Simulation summary

crystal  system  method  remark  leaving-group distance d(Si–O_lg) at the attacked Si [angstrom]  Si–Br_mol distance at the attacked Si [angstrom]  interatomic distance between the reacting molecule's Br and the migrating H [angstrom]  r(leaving O···transferred H) [angstrom]
Si28B6P4O75 model of BPSG with three B and two P for every 14 Si  reaction Si-O + HBr → Si-Br + H-O of one molecule with one Si-O bond, at one 1.63 Å bond picked as typical, with the attacked Si bonded to 4 O, and the leaving O to 2 Si at an angle of 141° to the bond, in the product  r2SCAN+rVV10  the glass is a bond-switching model  3.16  2.23  2.40  0.97